When ilmenite-type LiNbO3 [R-3] is calculated with MACE-MPA-0 (machine-learned potential), the C44 is 15.18 GPa, the Poisson's ratio (Hill) is 0.319, the vL (polycrystal) is 5.269 km/s, the S-wave velocity of the polycrystalline material is 2.718 km/s and the Debye temperature from elastic constants is 398.6 K. Experiment gives LiNbO3 (R3c) a Poisson's ratio of 0.25 and a Debye temperature of 583 K (4 to 10 K, calorimetric, niobium-rich crystal, heat capacity). Experiment gives LiNbO3 (trigonal, R3c) a longitudinal speed of sound of 6.672 km/s (single crystal, 298 K, Hill average of single-crystal constants, adiabatic, ultrasonic pulse) and a transverse speed of sound of 3.777 km/s (single crystal, 293 K, Hill average of single-crystal constants, adiabatic, resonance).